Calculated properties

Task: estimate the r2SCAN result for Hf4C2SbAs (space group P-6m2).
Answer: perceptual lightness L* 76, color coordinate a* 2, b* 9 and CIELAB chroma C* 10

Q: What does r2SCAN+U give for NiP2TeO9 (space group Pnma, No. 62)?
A: The me* is 0.99 mₑ.

Task: estimate the r2SCAN result for SrCa2Ga (space group Pnma, No. 62).
Answer: N(EF) 0.47 per eV per atom

Task: estimate the r2SCAN result for ScNiAl4 (space group Pmma, No. 51).
Answer: average Bader volume of Sc 12.5 Å^3, average Bader volume of Ni 29.5 Å^3 and average Bader volume of Al 13.5 Å^3

Q: What does r2SCAN give for Ti7Nb3Ga3Sb3 (space group P-62m, No. 189)?
A: The Ti 3d projected DOS at the Fermi level (states/eV per Ti atom) is 0.86, the Nb 4d projected DOS at the Fermi level (states/eV per Nb atom) is 0.92, the Ga 4s projected DOS at the Fermi level (states/eV per Ga atom) is 0.007, the Ga 4p projected DOS at the Fermi level (states/eV per Ga atom) is 0.12, the Sb 5s projected DOS at the Fermi level (states/eV per Sb atom) is 0.013 and the Sb 5p projected DOS at the Fermi level (states/eV per Sb atom) is 0.052.

Task: estimate the r2SCAN + SOC result for MgGeO3 (space group P21/m, No. 11).
Answer: energy separation of the spin-split valence bands 0.00 meV, valence-band linear Rashba/Dresselhaus spin-splitting coefficient 0.00 eV Å, spin splitting of the conduction band 0.00 meV and conduction band spin splitting parameter αc 0.00 eV Å

Q: What does r2SCAN give for ErRh3Si2 (space group Imma, No. 74)?
A: The formation energy is -1.14 eV atom⁻¹.

Task: estimate the r2SCAN result for Sr2Fe3O3S2 (space group Pbam, No. 55).
Answer: electron m* (∥ a) 17 mₑ, me*[010] 19 mₑ and electron m* (∥ c) 40 mₑ